compound & symmetry & system & method & remark & result \\
\hline
alpha-quartz SiO$_{2}$ & P3$_{2}$21 & Ge$_{\mathrm{Si}}$–Ge$_{\mathrm{Si}}$ center, charge -1, spin 1/2, about C1 symmetry, nucleus: Ge with 4 O at 1.72 to 1.75 Å, part of the defect, 2.87 Å from the atom with the most spin & PBEsol on HSE06 geometries & this charge is never the stable one; the isotropic part lacks core polarization & isotropic ⁷³Ge hyperfine coupling a -11.4 MHz; axial ⁷³Ge hyperfine coupling b (A∥ = a + 2b) 0.23 MHz \\
the gas-phase ion-pair formation e⁻ + MoO2(OH)2 → MoO2(OH)⁺ + OH⁻ + e⁻ & - & - & ωB97M-V//ωB97X-D3(BJ) & not checked against measurements & thermochemical threshold energy at 0 K 11.87 eV \\
reaction AlH(N(CH3)2)2* → AlH(N(CH3)2)* + N(CH3)2* on Al-terminated γ-TiAl(110) & - & - & optB88-vdW//rev-vdW-DF2 & this method puts whole depositions too far uphill & reaction energy (each species adsorbed separately) 0.35 eV \\
amorphous GaZnO_x (Ga/Zn = 5/1) & - & Ga atom (neighbours O at 1.81, 1.85, 1.91 and 1.98 Å; nearest metal Zn at 2.95 Å; 2.09 Å from the defect) at an O vacancy (charge +1; the missing O was bonded to 2 Ga and 1 Zn; nearest metals Ga at 1.8 Å, Ga at 2.1 Å, Zn at 2.4 Å, Ga at 2.8 Å and Ga at 3.2 Å) & LAK on r2SCAN geometries & not checked against measurements; a learned potential made the glass; the isotropic part lacks core polarization; this form is never the stable one in HSE06 & isotropic ⁶⁹Ga hyperfine coupling 141 MHz; principal ⁶⁹Ga hyperfine value (smallest in size) 135 MHz; principal ⁶⁹Ga hyperfine value (middle in size) 136 MHz; principal ⁶⁹Ga hyperfine value (largest in size) 153 MHz \\
rutile TiO$_{2}$ & P4$_{2}$/mnm & P$_{\mathrm{Ti}}$ defect, each chemical potential set to the energy per atom of the pure element & r2SCAN with HSE06 band edges & not checked against measurements & formation energy with Fermi level in mid gap 3.99 eV; most stable charge with Fermi level in mid gap 1 e \\
amorphous GaZnO_x (Ga/Zn = 1/5) & - & Zn atom (bonded to 4 O; 3.77 Å from the defect) at interstitial H (charge -1; as a hydroxyl; nearest metals Ga at 2.4 Å, Zn at 2.5 Å, Zn at 2.5 Å, Zn at 2.6 Å and Zn at 3.0 Å) & HSE06 on r2SCAN geometries & such values missed their lab check; a learned potential made the glass; it may ionize in a larger cell; metals trap two of the electrons, and in HSE06 such forms are almost never as stable as charge +1; includes a lasting rearrangement of the glass & quadrupole coupling C_Q of ⁶⁷Zn -20.9 MHz \\
amorphous HfSiO4 & - & reaction Si-O + H2 → Si-H + H-O of one molecule with one Si-O bond, at one 1.6 Å bond picked for a low product, with the attacked Si bonded to 4 O, and the leaving O to 2 Si at an angle of 130° to the bond & r2SCAN+rVV10 & a learned potential made the glass; the attacked bond doesn't fully break & zero-point correction to the transition-state energy (relative to the free gas and the empty glass) 0.10 eV; zero-point correction to the reaction energy (from the free gas and the empty glass) 0.26 eV \\
monoclinic HfO$_{2}$ & P2$_{1}$/c & Al$_{\mathrm{Hf}}$–N$_{\mathrm{O}}$ center, most stable geometry for each charge state & DFT-HSE06 & not checked against measurements & change in formation energy at a hydrostatic volume change of -1.5% (charge +2, Fermi level at the valence band top) -31 meV; change in formation energy at a hydrostatic volume change of +1.5% (charge +2, Fermi level at the valence band top) 4 meV; change in formation energy at -2% biaxial strain in the (001) plane (charge +2, Fermi level at the valence band top) 43 meV; change in formation energy at +2% biaxial strain in the (001) plane (charge +2, Fermi level at the valence band top) -208 meV; change in formation energy at -1% strain under uniaxial stress along [100] (charge +2, Fermi level at the valence band top) 28 meV; change in formation energy at +1% strain under uniaxial stress along [100] (charge +2, Fermi level at the valence band top) -40 meV \\
thermal-mode ALD Ru on Ru(0001) (precursor: Ru(PF$_{3}$)$_{5}$, co-reactant: NH$_{3}$) & - & doses: 10 Pa for 2 s then 100 Pa for 10 s, with 5 s purges & a mean-field microkinetic model on rev-vdW-DF2 (worse than guessing on published processes) & this model missed its lab check; no growth of Ru; that may be false, as this functional puts deposition too far uphill & net Ru growth per cycle (100 °C) 0.00 atoms/nm²; net Ru growth per cycle (200 °C) 0.00 atoms/nm²; net Ru growth per cycle (300 °C) 0.00 atoms/nm²; net Ru growth per cycle (400 °C) 0.00 atoms/nm² \\
the reaction N(CH3)2* → CH3NCH2* + H* on Si-terminated NiSi2(111) & - & - & RPBE//rev-vdW-DF2 & not checked against measurements & reaction energy (each species adsorbed separately) 0.62 eV \\
the gas-phase dissociative electron attachment e⁻ + ZnPh2 → ZnPh + Ph⁻ & - & - & ωB97M-V//ωB97X-D3(BJ) & not checked against measurements & thermochemical threshold energy at 0 K 2.45 eV \\
gaseous Rh(EtCp)(CO)2 & - & name: dicarbonyl(ethylcyclopentadienyl)rhodium & ωB97X-D3(BJ) & - & zero-point energy 4.317 eV \\
TiN(100) (clean surface) & - & reaction [C2H3O2]* + MoOF4 → F* + [C2H3O2]MoOF3* at a full inhibitor layer of acetic acid (bound by AcOH → C2H3O2* + ½ H2; 5.6 per nm²), simulation cell cross-section 1.78 nm² & r2SCAN+rVV10 & not checked against measurements; its electronic state is in doubt; the adsorbed precursor is ionized, so this holds only at about one per cell & activation barrier (from the adsorbed state) 0.63 eV \\
CoCp2 adsorbed on Si(100)-(2×1), with one Cl on each dimer atom & - & molecular adsorption, coverage 0.85 nm⁻² & HSE06-D3//r2SCAN+rVV10 & not checked against measurements; the program warned about an electronic state; the gap nearly closes, so it's sensitive to the cell and method & adsorption energy (negative if bound) -0.60 eV \\
ZnInGaO$_{4}$ & R3m & Rh$_{\mathrm{Zn}}$ defect & DD-RSH-CAM & - & distance from the Rh atom to its nearest neighbour, O (charge 0) 2.08 Å; displacement of the Rh atom from the lattice site (charge 0) 0.24 Å \\
hydroxylated (0001) face of wurtzite-phase ZnO with bridging OH at an areal density of 5.6 nm⁻² & - & band of the antisymmetric Si-C stretch of CH3 bonded to Si (mixed with the rock of CH3 bonded to Si; one mode per cell) at the reacting site after the step O-H* + SiMe3(NMe2) → O-SiMe3* + HNMe2, supercell cross-section 1.1 nm² & DFT-PBEsol & not checked against measurements; the slab has an unscreened polarization field; the product may have lower forms; rough, from few k-points & infrared intensity (per cell, summed over both in-plane directions) 4.2 km/mol \\